First-principles data

[PBEsol on HSE06 geometries] Si, substitutional N impurity (N_Si), charge 0, spin 1/2, about C3v symmetry, nucleus: Si with 4 Si at 2.32 to 2.35 Å, 2.32 Å from the atom with the most spin, mean of 3 alike (remark: the isotropic part lacks core polarization): isotropic ²⁹Si hyperfine coupling a = 6.14 MHz, axial ²⁹Si hyperfine coupling b (A∥ = a + 2b) = -1.44 MHz